First-principles data

[r2SCAN] CaY₂Au₃(101) surface (P4/mmm, #123), 10.1 Å film: E_vac − EF = 3.39 eV
[HSE06+D3(BJ)] Zr₂TaSe₄STe (Cm, #8): density of states within about 0.4 eV of the Fermi energy = 0.292 states/eV per atom, mixing enthalpy with respect to Cm Zr₂TaSe₅Te and Cm Zr₂TaS₅Te = 3.984 meV atom⁻¹
[r2SCAN] TaMo₁₅ (Pm3̄m, #221), neutral Mo vacancy (V_Mo) (site 1 of 4), 32-atom cell, Ta-rich: ΔEf = 3.58 eV
[SCAN+rVV10] K2YScTe4 (P2/m): calculated largest Eg near the Fermi energy = 1.316 eV, calculated HOMO-LUMO gap = 1.316 eV
[rVV10] dehydroxylated pyrophyllite (Al₂Si₄O₁₁), two-dimensional (2D) nanosheet, 1 layer: E_vac − E_CBM = 2.92 eV
[PBEsol] Ca₃AgIn₂ (P4/mmm, #123): formation energy = -0.43 eV/atom
[PBEsol] PtPS (P213), (001) surface, 8.7 Å film: mean NN distance = 2.230 angstrom, slab thickness between the outermost nuclei = 7.121 angstrom, shortest interatomic contact = 2.130 angstrom
[PBEsol] Mo₂Si (I4/mcm, #140), neutral interstitial O atom (Oᵢ), 24-atom cell, Si-rich: ΔEf = -0.21 eV
[r2SCAN] Sc₂IrNi₃ (R3̄m, #166), neutral Ir vacancy (V_Ir), 24-atom cell: density of states within about 0.4 eV of the Fermi energy = 0.848 states/eV per atom
[r2SCAN] MgZn₃Te₄(112̄0) surface (P3m1, #156), 10.8 Å film: surface energy σ = 0.28 J/m2
[PBEsol] RaPo(110) surface (Fm3̄m, #225), 12.9 Å film: ionization energy = 3.71 eV
[PBEsol+DMFT] TiW₅Al₂ (P4̄m2, #115): maximum dynamically screened moment of a d shell in the paramagnetic state = 0.088 μB, largest instantaneous d-shell magnetic moment = 1.598 μB, quasiparticle mass enhancement = 1.035